Simulation summary

Q: What does DFT-PBEsol give for Cd2HfSnO6 [R3, rhombohedral]?
A: The theoretical density is 8.203 g/cm³, the mean distance to the closest neighbouring atom is 2.084 Å, the lattice parameter a is 5.527 Å, the c lattice constant is 14.19 Å and the mean Cd–neighbor distance (3 nearest neighbors) is 2.208 Å.

Task: estimate the DFT-PBE result for ordered AuAl1.75Ga0.25 [P-43m, cubic].
Answer: theoretical density 7.769 g/cm³, mean distance to the closest neighbouring atom 2.619 Å, lattice parameter a 6.070 Å, mean Ga–neighbor distance (4 nearest neighbors) 2.657 Å and mean Al–neighbor distance (4 nearest neighbors) 2.625 Å

Task: estimate the DFT (LDA) result for ScInAl4N6 [Cm].
Answer: theoretical density 4.222 g/cm³, mean distance to the closest neighbouring atom 1.912 Å, lattice parameter a 11.76 Å, lattice constant b 3.209 Å, c lattice constant 7.536 Å and conventional-cell β 103.3 degrees

Experimentally, ZrSiO4 (zircon, I41/amd) has a density of 4670 kg/m³, or 4.67 g/cm³.
Task: estimate the DFT-r2SCAN result for zirconium silicate [P2, monoclinic].
Answer: theoretical density 3.013 g/cm³, mean distance to the closest neighbouring atom 1.709 Å, lattice parameter a 5.594 Å, lattice constant b 5.792 Å, c lattice constant 9.480 Å and conventional-cell β 99.39 degrees